Simulation summary

Task: estimate the r2SCAN result for rhombohedral InScSSe (R3m, #160).
Answer: min. optical phonon freq. at Γ (imag. as negative) 46.35 cm^-1

Task: estimate the HSEsol result for cubic nickel monosilicide (P2$_1$3, #198) (lattice fixed to that of NiGe).
Answer: calculated band gap E$_g$ 0.00 eV
In experiments on unstrained NiSi (Pnma), the band gap is 0 eV (metallic, no gap).

Task: estimate the PBEsol result for cubic MoYRa$_2$O$_6$ (Fm$\bar{3}$m, #225) (under biaxial strain of -1.5% in the (001) plane).
Answer: density of states N(E) averaged over approximately E$_F$ ± 0.2 eV 0.336 states/eV per atom, E$_{strained}$ − E$_{unstrained}$ 7.100 meV/atom and mean in-plane normal stress in the tension-positive convention -5.280 GPa

Task: estimate the TASK result for orthorhombic AgNa$_2$P (Cmcm, #63).
Answer: effective mass of electrons 0.33 mₑ

Task: estimate the HSE06 result for cubic ZnPdLaCa (F$\bar{4}$3m, #216).
Answer: V/N 24.8 Å³ per atom

Task: estimate the HISS result for tetragonal MoFr$_2$OBr$_5$ (I4mm, #107) (lattice fixed to that of Fr$_2$MoOCl$_5$).
Answer: min. optical phonon freq. at Γ (imag. as negative) 19.79 cm^-1

Q: What does rVV10 give for monoclinic SnHfSSe$_3$ (Cm, #8) (remark: doubtful: it relaxed to a cell whose proportions differ from the given one's by over 8%)?
A: The bulk modulus B is 35 GPa.

Task: estimate the LDA result for 1T-vanadium disulfide (+1.2% uniaxial deformation along [11$\bar{2}$0]) (remark: doubtful).
Answer: E$_{strained}$ − E$_{unstrained}$ 1.374 meV/atom and uniaxial tensile stress (negative in compression) 2.320 GPa

Q: What does HSE06 give for hexagonal AgSrSb (P6$_3$mc, #186) (lattice fixed to that of CaAgSb)?
A: The calculated direct band gap is 1.247 eV.

Q: What does HSE06 give for trigonal BaLi$_2$O$_2$ (P$\bar{3}$m1, #164)?
A: The calculated direct band gap is 4.776 eV.

Task: estimate the SevenNet-l3i5 (machine-learned potential) result for orthorhombic Zn$_3$CuRh$_2$ (Cmmm, #65) (lattice fixed to that of Rh$_2$AgZn$_3$).
Answer: min. optical phonon freq. at Γ (imag. as negative) 53.38 cm^-1

Q: What does LDA give for orthorhombic ordered HfTaSi$_{0.25}$Ge$_{0.75}$ (Amm2, #38)?
A: The density of states N(E) averaged over approximately E$_F$ ± 0.4 eV is 0.480 states/eV per atom.

Task: estimate the HSE06 result for rhombohedral Al$_2$Mn$_5$ (R$\bar{3}$m, #166).
Answer: magnetic moment 2.89 μ_B/atom

Task: estimate the PBEsol result for hexagonal Ni$_6$TaHf (P$\bar{6}$m2, #187).
Answer: V/N 12.1 Å³ per atom

Q: What does r2SCAN+rVV10 give for cubic In$_8$Au$_3$Ag (Pm$\bar{3}$m, #221) (remark: doubtful: it includes the strain energy of another functional's geometry)?
A: The formation energy from the elements is -0.23 eV/atom.

Q: What does HSE06 give for tetragonal HfPb$_2$O$_4$ (P4$_2$/mbc, #135) (lattice fixed to that of Sn$_2$HfO$_4$)?
A: The calculated band gap E$_g$ is 3.07 eV.

Task: estimate the HSE06 result for tetragonal AlZrSe (P4/nmm, #129).
Answer: formation energy from the elements -0.98 eV/atom

Task: estimate the PBEsol result for trigonal RhKO$_2$ (P$\bar{3}$m1, #164).
Answer: total (electronic + ionic) dielectric constant 10.7

Q: What does HSE12s give for hexagonal Ga$_2$Al$_3$CoSc$_3$ (P$\bar{6}$2m, #189)?
A: The V/N is 17.0 Å³ per atom.

Q: What does PET-OMat-S (machine-learned potential) give for monoclinic ordered Ba$_2$Sn$_{0.5}$Si$_{0.5}$S$_4$ (Pm, #6)?
A: The V/N is 29.6 Å³ per atom.

Q: What does r2SCAN+SOC give for orthorhombic Al$_4$Sb$_3$Se (Pmm2, #25)?
A: The formation energy from the elements is -0.11 eV/atom.

Q: What does r2SCAN+D3(BJ) give for tetragonal CuNaS (P4/nmm, #129) (remark: doubtful: it includes the strain energy of another functional's geometry)?
A: The formation energy from the elements is -0.81 eV/atom.

Task: estimate the MACE-MPA-0 (machine-learned potential) result for orthorhombic TiAg$_2$K$_2$Se$_4$ (C222, #21).
Answer: formation energy from the elements -0.92 eV/atom

Task: estimate the optB88-vdW result for Cs2Rb3KAt6 (#8).
Answer: effective mass of electrons 0.28 mₑ